Calculated properties

Within rev-vdW-DF2, the band of the bend of SiH bonded to C and two Si (mixed with the skeletal bend at C bonded to four Si; antisymmetric Si-C stretch of C bonded to four Si; the lower in wavenumber of 2 such; 2 modes per cell) at the reacting site after the step SiH2Cl2(g) → SiHCl2* + H* (at the two atoms of one dimer (bare Si and bare C)) on clean Si(001)-(2×1) surface (in-plane cell area of 2.4 nm²) (remark: not checked against measurements; the product may have lower forms; less sure, as it couples to atoms that were held) is found to have an infrared intensity (per cell, field normal to the surface) of 0.0 km/mol.
The band of the antisymmetric C-H stretch of CH3 bonded to Si (11 modes per cell) on amorphous SiO2 with 4.1 Si-CH3 per nm² (in-plane cell area of 1.5 nm²) was studied in r2SCAN+rVV10 (remark: not checked against measurements; one small patch, and a learned potential made the glass), where its infrared intensity (per cell, field normal to the surface) equals 9.2 km/mol.